Calculations on a freestanding (101)-oriented tetragonal HfO2 (P42/nmc) thin film with a thickness of 3 cation layers (orientation given in the axes of a 3.6 × 3.6 × 5.2 Å cell, both faces clean) with r2SCAN+rVV10 (remark: not checked against measurements) yield a ⟨dM–O⟩ for surface μ_3-O of 2.22 angstrom, an average Bader charge of 3-fold coordinated surface O of -1.34 e, a ⟨dM–O⟩ for surface μ_4-O of 2.19 angstrom and an average Bader charge of 4-fold coordinated surface O of -1.34 e.
With r2SCAN+rVV10, we obtain for a free-standing (001) film of 6 cation layers cut from polar orthorhombic (Pca21) Hf0.5Zr0.5O2 (polar axis c, Hf and Zr in alternate planes, with 2 × (O replaced by NH) on each face per 26 Å² cell, faces named by its polarization as cut) (remark: not checked against measurements; the film left that phase as it relaxed, and what it became depends on the search) an avg. O bond length (O CN = 3, negative polar face) of 2.07 angstrom and a mean QTAIM charge of O coordinated by 3 cations at the negative-polarization surface of -1.29 e.
With r2SCAN+rVV10, we obtain for an m-ZrO2 (-101) slab in vacuum (P21/c, 8 cation layers) (peroxide-type oxygen adsorption on both sides, 3 O per side per 35 Å² cell) (remark: not checked against measurements) a ⟨dM–O⟩ for surface μ_3-O of 2.10 angstrom, an average Bader charge of 3-fold coordinated surface O of -1.28 e, a mean bond length of peroxide O bound to 1 cation (at the surface) of 1.99 Å, a mean Bader charge of peroxide O bound to 1 cation (at the surface) of -0.54 e, a mean bond length of peroxide O bound to 2 cations (at the surface) of 2.22 Å and a mean Bader charge of peroxide O bound to 2 cations (at the surface) of -0.64 e.
Calculations on a free-standing (101)-cut membrane of rutile-structured GeO2 (P42/mnm) comprising 6 cationic layers ((2×1) surface cell of 46 Å², 5 H2O adsorbed per side) with r2SCAN+rVV10 (remark: not checked against measurements) yield a ⟨dM–O⟩ for surface μ_3-O of 1.88 angstrom, an average Bader charge of 3-fold coordinated surface O of -1.31 e, a ⟨M–OH⟩ bond length for surface OH on 1 metal center of 1.86 angstrom, a ⟨q_Bader⟩ of μ_1-OH at the surface of -0.64 e, an average bond length d_avg between surface OH and its 2 coordinating cations of 1.89 angstrom and an avg. OH Bader charge (at the surface, bound to 2 cations) of -0.64 e.
Calculations on a (001)-oriented freestanding β-Ga2O3 (C2/m) film 6 cation layers thick (Miller indices referred to a 12.2 × 3.0 × 5.8 Å cell, 2×1 surface cell, 2 H2O adsorbed per 37 Å² cell on each surface) with r2SCAN+rVV10 (remark: not checked against measurements) yield a ⟨dM–O⟩ for surface μ_3-O of 1.86 angstrom, an average Bader charge of 3-fold coordinated surface O of -1.29 e, a ⟨dM–O⟩ for surface μ_4-O of 2.01 angstrom, an average Bader charge of 4-fold coordinated surface O of -1.32 e, a ⟨M–OH⟩ bond length for surface OH on 1 metal center of 1.83 angstrom and a ⟨q_Bader⟩ of μ_1-OH at the surface of -0.66 e.
With r2SCAN+rVV10, we obtain for a freestanding Al2O3 thin film with (100) surfaces and 6 cation layers derived from the bulk θ structure (C2/m) (indexing cell 11.8 × 2.9 × 5.6 Å, biaxial strain: -2%, adsorbates: none) (remark: not checked against measurements) a ⟨dM–O⟩ for surface μ_3-O of 1.85 angstrom and an average Bader charge of 3-fold coordinated surface O of -1.66 e.
With r2SCAN+rVV10, we obtain for an isolated TiO2(112) slab of 6 cation layers cleaved from bulk anatase (I41/amd) (oxygen replaced with nitrogen on both faces, 1 × (3 out, 2 in) per face per 29 Å² cell) (remark: not checked against measurements) a ⟨dM–O⟩ for surface μ_3-O of 2.03 angstrom and an average Bader charge of 3-fold coordinated surface O of -1.25 e.